Simulation summary

With r²SCAN+SOC, we obtain for BaHfBi2 (R-3m, rhombohedral) (+1% biaxial strain in the (0001) plane) an electronic DOS in a window of about ±0.2 eV centered on the Fermi energy of 0.227 states/eV per atom, a mean magnitude of the group velocity on the Fermi surface of 5.456 10⁵ m/s, a strain energy of 1.519 meV atom⁻¹ and a mean biaxial stress (tension positive) of 0.715 GPa. With WC, we obtain for SrPdIn (P-6m2) an electronic DOS in a window of about ±0.2 eV centered on the Fermi energy of 0.662 states/eV per atom and a mean magnitude of the group velocity on the Fermi surface of 5.600 10⁵ m/s. With PBEsol+SOC, we obtain for CuCrSe2 (copper chromium diselenide) (R3m, rhombohedral) an electronic DOS in a window of about ±0.2 eV centered on the Fermi energy of 0.179 states/eV per atom, a maximum local spin moment of 2.982 Bohr magnetons and a maximum absolute site-resolved orbital moment m_orb of 0.004 Bohr magnetons. Calculations on LaRhGe3 (I4mm) (on the lattice of LaCoGe3) with optB88-vdW yield an electronic DOS in a window of about ±0.2 eV centered on the Fermi energy of 0.307 states/eV per atom. Calculations on Sr3Ga2SnPb (Imm2, orthorhombic) with HSE06 hybrid DFT yield an electronic DOS in a window of about ±0.2 eV centered on the Fermi energy of 0.254 states/eV per atom, a G_Hill of 26.53 GPa, a Young's modulus E in the Hill approximation of 64.07 GPa, a Poisson's ratio (Voigt–Reuss–Hill average) of 0.207, a longitudinal sound speed in the polycrystalline material of 3.629 km/s and a vt (polycrystal) of 2.205 km/s. Calculations on CrB-type ScSi (Cmcm) (-1% uniaxial strain along [010]) with TPSS yield an electronic DOS in a window of about ±0.2 eV centered on the Fermi energy of 0.518 states/eV per atom and a mean magnitude of the group velocity on the Fermi surface of 4.337 10⁵ m/s. Calculations on WCu3Al4 (Cmmm, orthorhombic) with DFT-LDA yield an electronic DOS in a window of about ±0.2 eV centered on the Fermi energy of 0.327 states/eV per atom. With DFT (PBEsol), we obtain for Ca2InGaN2 (P4mm) (at 3 GPa) an electronic DOS in a window of about ±0.2 eV centered on the Fermi energy of 0.137 states/eV per atom.